unsupported (101) nanosheet comprising 8 cationic layers of m-HfO2 (P21/c), with 3 H2O taken up on each face per 41 Å² cell by r2SCAN+rVV10 (remark: not checked against measurements) => mean bond length of surface oxygen with 3 cation neighbours 2.08 Å, mean net Bader charge of surface O coordinated to 3 metal atoms -1.30 e, mean d(M–OH) for surface OH bonded to 1 cation 2.06 Å, average Bader charge per surface OH with 1 cation neighbor -0.69 e, mean bond distance from surface OH to its 2 neighbouring cations 2.14 Å, average Bader charge of surface OH bonded to 2 cations -0.69 e
a free-standing (110) film of 4 cation layers cut from α-PbO2-type (Pbcn) GeO2, indexed on a 4.3 × 5.3 × 4.8 Å cell, with 3 H2O taken up on each face per 33 Å² cell by r2SCAN+rVV10 (remark: not checked against measurements) => mean bond length of surface oxygen with 3 cation neighbours 1.89 Å, mean net Bader charge of surface O coordinated to 3 metal atoms -1.30 e, mean d(M–OH) for surface OH bonded to 1 cation 1.83 Å, average Bader charge per surface OH with 1 cation neighbor -0.63 e, mean bond distance from surface OH to its 2 neighbouring cations 1.91 Å, average Bader charge of surface OH bonded to 2 cations -0.63 e